First-principles data

compound & symmetry & system & theory & remark & formation energy [eV] \\
\hline
AlPtMo5Ti & #25 & Ti(Al)^0 center, 32-atom cell, from the pure elements & SOGGA & doubtful: it includes the strain energy of another functional's geometry & 0.34 \\
Nb3MoN4 & P-6m2 & neutral N vacancy (next to 6 Nb), 32-atom cell, from the pure elements & r2SCAN & - & 3.30 \\
Zn2HgCd3Te6 & #1 & V(Te)^0 center (site 6 of 6), 36-atom cell, from the pure elements & PET-MAD-S 1.6+D3(BJ) (machine-learned potential) & - & 2.05 \\
GaFe14Ge & #65 & V(Fe)^0 center (site 1 of 6), 32-atom cell, from the pure elements & PBEsol & - & 2.33 \\
SnGaAg2Sr & #44 & V(Sr)^0 center, 25-atom cell, from the pure elements & r2SCAN & - & 3.04 \\
BiAlLa6 & #123 & V(Bi)^0 center, 32-atom cell, from the pure elements & PBEsol & - & 3.75 \\
Y4GeBi2Te & P2/m & neutral Bi vacancy (site 1 of 2), 32-atom cell, from the pure elements & r²SCAN+SOC & doubtful: it includes the strain energy of another functional's geometry & 2.91 \\
BiPt2Te3 & #164 & Te(Bi)^0 center, 36-atom cell, from the pure elements & SevenNet-l3i5 (machine-learned potential) & - & -0.22 \\
TaTi2SnSe8 & P3m1 & neutral Se vacancy (site 2 of 8), 36-atom cell, from the pure elements & HSE06+D3(BJ) & doubtful: it includes the strain energy of another functional's geometry & 1.63 \\
Sn2AlHf5 & #15 & V(Sn)^0 center, 32-atom cell, from the pure elements & MS-PBEl & doubtful: it includes the strain energy of another functional's geometry & 3.64 \\
Pd6Sn2P & P31m & neutral C interstitial, 27-atom cell, from the pure elements & SevenNet-l3i5 (machine-learned potential) & - & 2.67 \\
Bi4Ba3O12 & #204 & O(i)^0 center, 38-atom cell, from the pure elements & r2SCAN & doubtful: it includes the strain energy of another functional's geometry & 1.49 \\
Mg3CdZn3O7 & Cm & neutral O interstitial, 28-atom cell, from the pure elements & PBEsol & - & 1.24 \\
Ga3NiRh2Hf3 & #157 & Ga(Hf)^0 center, 27-atom cell, from the pure elements & HSE06 & doubtful: it includes the strain energy of another functional's geometry & 1.59 \\
SnPbSTe & #2 & S(Sn)^0 center, 32-atom cell, from the pure elements & PET-OMAD-S (machine-learned potential) & - & 1.73 \\
Al4VO7 & #63 & v(V)^0 center, 48-atom cell, from the pure elements & HSE06 & doubtful: it includes the strain energy of another functional's geometry & 4.74 \\
Sn3Pb4Te7 & #2 & O(i)^0 center, 28-atom cell, from the pure elements & SevenNet-l3i5 (machine-learned potential) & - & -0.90 \\
NbW2MoSe8 & Cm & neutral Se vacancy (site 7 of 8), 24-atom cell, from the pure elements & r²SCAN+D3(BJ) & - & 2.70 \\
Ti3WO8 & #10 & V(Ti)^0 center (site 2 of 2), 24-atom cell, from the pure elements & HSE06 & doubtful: it includes the strain energy of another functional's geometry & 5.85 \\
SnCoLa5 & #123 & Co(Sn)^0 center, 28-atom cell, from the pure elements & WC & doubtful: it includes the strain energy of another functional's geometry & 3.84 \\
Nb6WAl & Pm-3 & neutral Nb-on-W antisite, 32-atom cell, from the pure elements & MACE-MPA-0 (machine-learned potential) & - & 0.48 \\
LaTa2Ru3 & P4/mmm & neutral La vacancy, 24-atom cell, from the pure elements & r2SCAN & - & 2.23 \\
ordered Zr0.2Ti0.8S2 & #164 & O(i)^0 center, 45-atom cell, from the pure elements & LDA & doubtful: it includes the strain energy of another functional's geometry & -1.49 \\
Hf2Ga2Al & P4/mbm & neutral Ga vacancy, 40-atom cell, from the pure elements & PET-OMat-S (machine-learned potential) & - & 1.61 \\